Compound; Symmetry; System; Functional; Remark; Result; expt.
SiC (polytype 4H, dopant Al, dopant concentration 10^18.7/cm³, growth temp. 1600 °C, anion share 1); -; -; HSE06 with charged-cell correction; -; acceptor depth 0.213 eV; -
trigonal ZnRh3Te6; P-31m; -; r2SCAN meta-GGA; -; formation enthalpy -0.41 eV/atom; -
H|Si1Ge1|H at +0.27% strain with 19×10¹² holes per cm²; -; -; our DFT code (LDA, rigid bands); -; "Stark-effect gap shift ΔEg -20 meV; VG -1.72 V; capacitance equivalent thickness 1.69 nm"; -
zinc-doped GaAs with a dopant concentration of 10^18.82 cm⁻³, grown at 800 °C and anion share 0.4; -; -; VASP (PBEsol with hybrid band edges); -; "log10 of the hole concentration in cm⁻³ 18.82; compensating charge density (log10 of the value in cm⁻³) 14.58; log10 dopant solubility [cm^-3] 19.76; chemical potential excess over saturation -0.408 eV"; -
tetragonal Na2CaMg(110) slab; P4mm; -; PET-MAD; -; "ETS for NH3 dissociation (relaxed and evaluated with an ML potential) 0.20 eV; E_ads(NH3, molecular) (MLIP energies and geometries) -0.82 eV; machine-learned force field (MLFF) energy of side-by-side NH3 dissociation products at MLFF-optimized geometries -1.82 eV"; -
In4P3Sb at −1% strain; -; -; golden rule with model ε(q) on k·p from HSE with spin-orbit coupling, exact exchange interpolated by composition; -; "log10 of the phononless electron Auger coefficient -29.58 cm⁶/s; log10 of the direct hhe Auger coefficient -27.75 cm⁶/s"; -
2H-cadmium diiodide; P-3m1; -; r2SCAN+rVV10; -; formation enthalpy -0.71 eV/atom; formation enthalpy -203 kJ/mol (CdI2 type)
trigonal GaAlAsP(10-10) slab; P3m1; -; HSE06, with the vacuum from r2SCAN+rVV10; -; "HSE06 depth of the valence band maximum below the vacuum level 5.63 eV; electron affinity χ calculated with HSE06 3.68 eV"; -
+0.3%-strained Si containing 3×10¹⁶ Ga atoms/cm³; -; -; VASP (PBEsol); the next with an even envelope; energy splitting to the next level 20.0 meV; -
tetragonal Li2LaGaS4; I-42m; -; HSE06 hybrid DFT; -; calculated band gap Eg 3.14 eV; -
rhombohedral Ca2AsI; R-3m; -; HSE06 hybrid DFT; -; calculated band gap Eg 2.18 eV; -
orthorhombic TlNO2 (thallous nitrite); Amm2; -; r2SCAN+rVV10; -; net magnetic moment μ 0.00 μ_B/atom; -
cubic PrRhSi; P213; -; r2SCAN meta-GGA; -; formation enthalpy -1.01 eV/atom; -
CuGaSe2 containing 10^17.2 Li atoms/cm³, grown at 915 °C, anion richness 1 (0 = anion-poor, 1 = anion-rich) and copper share 1; -; -; HSE (33% exact exchange) defect energies with mass action; a lower limit; log10 dopant solubility [cm^-3] 21.50; -
trigonal Na3InCl6; P-31c; H interstitial; r2SCAN+rVV10, against HSE06's band edges; -; "interstitial hydrogen donor depth EC − ED 1.61 eV; acceptor transition level relative to the valence band maximum 3.77 eV; ionisation energy of the defect's deepest level with respect to the closer band edge 1.61 eV"; -
LuRe2SiC; Cmcm; -; r2SCAN meta-GGA; -; formation enthalpy -0.48 eV/atom; -